formula & space group & case & theory & remark & ΔE$_{sub}$ [eV] \\
\hline
Sn1 Te2 Y3 & C2/m & Bi on the Y site (site 2 of 2), 1-in-15 replacement & GGA-PBEsol & - & 2.61 \\
Bi1 S1 Se1 Tl1 & R3m & Pt on the Tl site, 1-in-7 replacement & AM05 & doubtful: it includes the strain energy of another functional's geometry & 2.32 \\
Ni1 Ti1 & Pnma & Nb on the Ti site, 1-in-16 replacement & GGA-PBEsol & - & 0.60 \\
CaAl$_{2}$S$_{4}$ (calcium thioaluminate) & I422 & Ba on the Ca site, 1-in-4 replacement & GGA-PBEsol & - & -0.46 \\
S3 Te1 Zn4 & R3m & Bi on the Te site (site 2 of 2), 1-in-6 replacement & SevenNet-l3i5 (machine-learned potential) & - & 1.50 \\
Ag1 In1 Mg2 Se4 & I$\bar{4}$2m & Ga on the In site, 1-in-5 replacement & GGA-PBEsol & - & -0.15 \\
Au1 La5 Sn2 & Pbam & Sb on the Sn site, 1-in-8 replacement & HSE06 & - & -0.85 \\
H2 Mn1 O7 P2 & C2/c & Ge on the P site, 1-in-8 replacement & GGA-PBEsol & - & 2.23 \\